Q: What does MACE-MPA-0 (machine-learned potential) give for BaAs (P6_3/mmc)?
A: The E_f is -1.0 eV atom⁻¹.

Q: What does BEEF-vdW give for CuGe4 (P3121)?
A: The E_f is 0.2 eV atom⁻¹.

Task: estimate the SevenNet-0 (machine-learned potential) result for MgBeMn4Se6 (P3m1).
Answer: E_f -0.6 eV atom⁻¹

Q: What does rev-vdW-DF2 give for Ta2Sn3Te10 (P-3m1)?
A: The E_f is -0.1 eV atom⁻¹.

Q: What does LAK give for Pt2NiAl3 (Fmmm)?
A: The E_f is -0.7 eV atom⁻¹.

Task: estimate the r²SCAN result for Sn3Sb2Se6 (P-31m).
Answer: E_f -0.3 eV atom⁻¹

Task: estimate the LDA result for ordered PbS0.25Se0.5Te0.25 (R3m).
Answer: E_f -0.5 eV atom⁻¹

Q: What does r²SCAN give for Li2V2Se3S (P3m1)?
A: The E_f is -1.1 eV atom⁻¹.

Task: estimate the WC result for Sr2FeTaO6 (Fm-3m) (remark: doubtful: it includes the strain energy of another functional's geometry).
Answer: E_f -2.7 eV atom⁻¹

Task: estimate the HSE06 result for Tl2Cu2HfSe4 (C2/m) (remark: doubtful: it includes the strain energy of another functional's geometry).
Answer: E_f -0.8 eV atom⁻¹

Task: estimate the HSE06 result for KBaTeF (P4/nmm).
Answer: E_f -2.3 eV atom⁻¹

Q: What does AM05 give for Rb2TlCl5 (I4mm)?
A: The E_f is -1.3 eV atom⁻¹.

Q: What does HSE06 give for InAl3N3Sb (P3m1) (remark: doubtful: it includes the strain energy of another functional's geometry)?
A: The E_f is -1.0 eV atom⁻¹.

Q: What does WC give for Pt3AgRh4 (P2/m) (remark: doubtful: it includes the strain energy of another functional's geometry)?
A: The E_f is 0.0 eV atom⁻¹.

Task: estimate the HSE06 result for NiAuPd3Ga (P-6m2) (remark: doubtful: it includes the strain energy of another functional's geometry).
Answer: E_f -0.3 eV atom⁻¹

Task: estimate the BEEF-vdW result for LuBiO4 (I4_1/a).
Answer: E_f -2.0 eV atom⁻¹

Task: estimate the RPA@PBEsol result for Fe3Pt2 (P-3m1) (remark: doubtful: it includes the strain energy of another functional's geometry).
Answer: E_f 0.0 eV atom⁻¹

Task: estimate the PBEsol result for La2Zn5In3 (P-4m2).
Answer: E_f -0.3 eV atom⁻¹

Task: estimate the LDA result for ordered ZrS0.2Se1.8 (P3m1) (remark: doubtful: it includes the strain energy of another functional's geometry).
Answer: E_f -1.4 eV atom⁻¹

Q: What does rev-vdW-DF2 give for GeSbTe3 (R-3)?
A: The E_f is -0.1 eV atom⁻¹.

Q: What does r²SCAN give for ZrNbCoSi2 (I-4m2)?
A: The E_f is -0.5 eV atom⁻¹.

Q: What does r²SCAN give for Sc2RuRhCo4C2 (I4/mmm)?
A: The E_f is -0.3 eV atom⁻¹.

Q: What does HSE06 give for Ge6SSe4Te (P3m1) (remark: doubtful: it includes the strain energy of another functional's geometry)?
A: The E_f is -0.1 eV atom⁻¹.

Q: What does LDA give for Ni3Nb2S8 (P-3m1) (remark: not the ground state; doubtful: it includes the strain energy of another functional's geometry)?
A: The E_f is -0.7 eV atom⁻¹.